{"formula": "CoNiGeSi(010)", "sg": "P2₁/m", "case": "8.1 Å film", "xc": "DFT (PBE)", "γ_surf [J m-2]": 1.8}
{"formula": "Nb", "sg": "Im-3m", "case": "(001) surface, 19.6 Å film", "xc": "PET-OMAD-S (machine-learned potential)", "γ_surf [J m-2]": 2.4, "experiment": "Nb (Im-3m): mean surface energy = 2.21 J/m² (at melting point, in vacuum, zero creep)"}
{"formula": "L10 NiCu(110)", "sg": "P4/mmm", "case": "10.6 Å film", "xc": "EAM (force field)", "γ_surf [J m-2]": 2.7}
{"formula": "In₂PAs(112̄0)", "sg": "R3m", "case": "8.5 Å film", "xc": "DFT (r2SCAN)", "γ_surf [J m-2]": 0.6}
{"formula": "MgCd2ZnS4", "sg": "P3m1", "case": "(11-20) surface, 4.0 Å film", "xc": "PW91", "remark": "doubtful: it includes the strain energy of another functional's geometry", "γ_surf [J m-2]": 0.4}
{"formula": "M'-type LuTaO₄(010)", "case": "5.4 Å film", "xc": "DFT (PBEsol)", "γ_surf [J m-2]": 0.7}
{"formula": "Si₂As₂O(010)", "sg": "Cmc2₁", "case": "9.5 Å film", "xc": "DFT (PBEsol)", "γ_surf [J m-2]": 0.6}
{"formula": "wurtzite ZnSe(101̄0)", "case": "10.4 Å film", "xc": "DFT (r2SCAN)", "γ_surf [J m-2]": 0.4, "experiment": "ZnSe (F-43m): surface energy = 0.6 J/m² ((110) face, fracture energy, fracture experiments)"}
{"formula": "NiFe(100)", "sg": "C2/m", "case": "8.3 Å film", "xc": "SevenNet-0 (machine-learned potential)", "γ_surf [J m-2]": 1.7}
{"formula": "TiNi3Al2", "sg": "P-3m1", "case": "(11-20) surface, 8.2 Å film", "xc": "DFT (PBEsol)", "γ_surf [J m-2]": 1.9}
{"formula": "AgNiSn₂(101̄0)", "sg": "P3̄m1", "case": "10.8 Å film", "xc": "DFT (LDA)", "γ_surf [J m-2]": 1.3}
{"formula": "alpha-quartz GeO2", "sg": "P3121", "case": "(0001) surface, 5.6 Å film", "xc": "rigid-ion Morse (force field)", "γ_surf [J m-2]": 2.3}
{"formula": "OsCoSb4", "sg": "P2/m", "case": "(110) surface, 5.6 Å film", "xc": "DFT (PBEsol)", "remark": "doubtful: it includes the strain energy of another functional's geometry", "γ_surf [J m-2]": 0.7}
{"formula": "AlBAs2", "sg": "R3m", "case": "(11-20) surface, 16.7 Å film", "xc": "DFT (r2SCAN)", "remark": "doubtful: it includes the strain energy of another functional's geometry", "γ_surf [J m-2]": 0.6}
{"formula": "GeS(112̄0)", "sg": "R3m", "case": "3.8 Å film", "xc": "DFT (PBE)", "remark": "doubtful: the cells may differ in a second way, such as a distortion that only some of them made, so their differences needn't come from the stated change", "γ_surf [J m-2]": 0.2}
{"formula": "Co₃Pd(100)", "sg": "Imm2", "case": "3.9 Å film", "xc": "DFT (PBEsol)", "γ_surf [J m-2]": 2.5}
{"formula": "ScTaC₂(112̄0)", "sg": "R3̄m", "case": "6.3 Å film", "xc": "DFT (PBE)", "remark": "doubtful: it includes the strain energy of another functional's geometry", "γ_surf [J m-2]": 3.0}
{"formula": "TiHfCN(110)", "sg": "P4/mmm", "case": "6.7 Å film", "xc": "DFT (PBEsol)", "γ_surf [J m-2]": 1.6}
{"formula": "ferroelectric NaNO₂(010)", "case": "5.4 Å film", "xc": "DFT (PBEsol)", "γ_surf [J m-2]": 0.3}
{"formula": "β-CsCl(001)", "case": "3.5 Å film", "xc": "DFT (PBEsol)", "γ_surf [J m-2]": 0.1}
{"formula": "Fe₂Co(100)", "sg": "Fmmm", "case": "7.0 Å film", "xc": "DFT (LDA)", "remark": "doubtful: it includes the strain energy of another functional's geometry", "γ_surf [J m-2]": 3.5}
{"formula": "Lu(112̄0)", "sg": "P6₃/mmc", "case": "7.0 Å film", "xc": "DFT (PBEsol)", "remark": "doubtful: it includes the strain energy of another functional's geometry", "γ_surf [J m-2]": 1.2}
{"formula": "cementite-type Pd₃P(010)", "case": "3.7 Å film", "xc": "PET-MAD-S 1.6 (machine-learned potential)", "γ_surf [J m-2]": 1.5}
{"formula": "InGa₂Sb₃(100)", "sg": "I4̄m2", "case": "8.9 Å film", "xc": "PBEsol+D3(BJ)", "remark": "doubtful: it includes the strain energy of another functional's geometry", "γ_surf [J m-2]": 0.7}
{"formula": "LaRu2P2", "sg": "I4/mmm", "case": "(101) surface, 7.5 Å film", "xc": "MACE-MPA-0 (machine-learned potential)", "γ_surf [J m-2]": 1.3}
{"formula": "1T-RhTe2", "sg": "P-3m1", "case": "(10-10) surface, 6.8 Å film", "xc": "PET-OMAD-S (machine-learned potential)", "γ_surf [J m-2]": 0.6}
{"formula": "orthorhombic LaScO₃(001)", "sg": "Pnma", "case": "5.6 Å film", "xc": "r²SCAN+D3(BJ)-ATM", "γ_surf [J m-2]": 1.5}
{"formula": "α-GaN(101̄0)", "case": "11.0 Å film", "xc": "DFT (r2SCAN)", "remark": "doubtful: it includes the strain energy of another functional's geometry", "γ_surf [J m-2]": 1.9}
{"formula": "NaGaTe₂(101)", "sg": "I4/mcm", "case": "7.8 Å film", "xc": "DFT (r2SCAN)", "remark": "doubtful: it includes the strain energy of another functional's geometry", "γ_surf [J m-2]": 0.4}
{"formula": "WC-type MoP(112̄0)", "case": "8.0 Å film", "xc": "DFT (PBE)", "remark": "doubtful: it includes the strain energy of another functional's geometry", "γ_surf [J m-2]": 2.4}
{"formula": "TiSe(001)", "sg": "Pnma", "case": "9.3 Å film", "xc": "PET-OMat-S (machine-learned potential)", "γ_surf [J m-2]": 0.8}
{"formula": "umangite (Cu₃Se₂)", "case": "(100) face, 6.2 Å film", "xc": "r²SCAN+D3(BJ)", "remark": "doubtful: it includes the strain energy of another functional's geometry", "γ_surf [J m-2]": 1.4}